Ce2ThN [P4/nmm] by r2SCAN -> density 9.63 g cm⁻³, energy relative to competing phases 76 meV atom⁻¹, cohesion energy 5.46 eV per atom, N(E_F) 1.40 per eV per atom
LiPdF3 [R-3] by r2SCAN+rVV10 -> density 4.92 g cm⁻³, energy relative to competing phases 66 meV atom⁻¹, cohesion energy 3.82 eV per atom
ThOs2 [P6_3/mmc], no spin by PBE -> density 17.66 g cm⁻³, cohesion energy 7.94 eV per atom, N(E_F) 0.99 per eV per atom
MnZrCl6 [R-3] by r2SCAN+U -> density 2.47 g cm⁻³, energy relative to competing phases 51 meV atom⁻¹
Li7Nb7O8S6 [P3] by r2SCAN -> density 4.73 g cm⁻³, energy relative to competing phases 60 meV atom⁻¹
NaScS2 [R-3m] by r2SCAN+rVV10 -> density 2.76 g cm⁻³, cohesion energy 4.91 eV per atom
La2Co2Te [P63/mmc] by r2SCAN -> density 6.77 g cm⁻³, energy relative to competing phases 58 meV atom⁻¹, cohesion energy 4.62 eV per atom, N(E_F) 0.40 per eV per atom
MnCrVO6 [P4_2nm] by r2SCAN+U -> density 4.89 g cm⁻³, energy relative to competing phases 42 meV atom⁻¹